Computed values

Formula; Space group; System; Method; Remark; E_vac − E_VBM (semilocal DFT) [eV]; Semi-local DFT electron affinity (EA) [eV]
CuAu-I Ga₀.₅Al₀.₅As (100) surface; -; -; r2SCAN+rVV10; -; 5.37; 3.82
Ca3MoO6; P21/c; (001) surface, against: SiC; r2SCAN; "from the mean of two faces 0.9 eV apart; about 0.8 eV more on a face of like energy"; 5.77; 2.99
Mg₃MoO₆ (112̄0) surface; R3̄, rhombohedral; -; r2SCAN+rVV10; edges about 0.5 eV higher on a face of like energy; 6.75; 3.99
ordered ZnTe₀.₂₅Se₀.₇₅ (110) surface; I4̄2m, tetragonal; against: ZnSe; r2SCAN+rVV10; -; 5.78; 4.04
ScInS₃ (001) surface; I4₁/amd, tetragonal; -; r2SCAN+rVV10; -; 6.25; 4.37
LuAlO₃ perovskite (100) surface; -; atoms: as cut; r2SCAN+rVV10; -; 8.08; 1.34
defect chalcopyrite ZnGa2S4; I-4; (102) surface; r2SCAN+rVV10; -; 6.83; 3.79
Ta₂Sb₄O₁₁ (010) surface; P1̄, triclinic; -; r2SCAN; about 0.5 eV more on a face of like energy; 6.08; 2.95
ordered Cd₀.₂Zn₀.₈S (132) surface; I4̄, tetragonal; -; r2SCAN+rVV10; -; 6.34; 3.96
Sm3TmO6; Ia-3; (111) surface; r2SCAN; 4f levels left out; 6.02; 1.95
HgGa₄As₄S (302̄) surface; Cm, monoclinic; against: water; r2SCAN+rVV10; a learned potential puts a cut that couldn't be used 0.06 J/m² lower; 5.28; 4.51
zinc-blende BePo (110) surface; -; atoms: as cut; r2SCAN+rVV10; -; 4.72; 2.83
Lu₂MoO₆ (110) surface; C2/c, monoclinic; atoms: as cut, against: SiC; r2SCAN; -; 9.96; 7.67
K₃BiTe₃ (111) surface; P2₁3, cubic; -; r2SCAN+rVV10; -; 3.96; 2.20
K₂ZnO₂ (110) surface; Ibam, orthorhombic; -; r2SCAN+rVV10; -; 2.06; -0.63
CaTa₂O₆ (201) surface; Pnma, orthorhombic; against: InP; r2SCAN; -; 6.80; 2.74
Bi₂Mg₂Te₅ (0001) surface; P3̄m1, trigonal; against: Si; r2SCAN+rVV10; -; 4.80; 4.06
AgInTe₂ (110) surface; I4̄2d, tetragonal; atoms: as cut, against: water; r2SCAN+rVV10; -; 5.00; 4.45
CaSn₄Te₅ (101̄10) surface; R3̄m, rhombohedral; against: InP; r2SCAN+rVV10; -; 3.89; 3.45
CaWO₄ (010) surface; P2/c, monoclinic; against: InP; r2SCAN+U; -; 7.40; 3.38
Cu₂MgGeSe₄ (102) surface; I4̄2m, tetragonal; -; r2SCAN+rVV10; -; 5.25; 4.76
SbAsSe₃ (010) surface; P2₁/c, monoclinic; -; r2SCAN+rVV10; -; 5.05; 4.09
Ho₂O₂Te (100) surface; I4/mmm, tetragonal; -; r2SCAN+rVV10; 4f levels left out; 4.27; 2.90
layered hexagonal MgMoN₂ (101̄0) surface; -; -; r2SCAN; about 0.4 eV more on a face of like energy; 3.03; 2.18